First-principles data

| Formula | System | Functional | Remark | E_t − E_v (+6/+4), a-In3GaZn2O8 [eV] | E_t − E_v (+4/+2), a-In3GaZn2O8 [eV] | E_t − E_v (+2/-2), a-In3GaZn2O8 [eV] |
|---|---|---|---|---|---|---|
| near-interface C_O in an a-HfO2/a-In3GaZn2O8 stack | 2.5 Å from interface 1 on the amorphous In3GaZn2O8 side | HSE06 | one site in one model; one charge is only metastable; the glass itself may hold the carrier; includes a wider rearrangement of the stack; its depth differs with its charge; this method missed its lab check | 2.56 | 2.61 | 2.94 |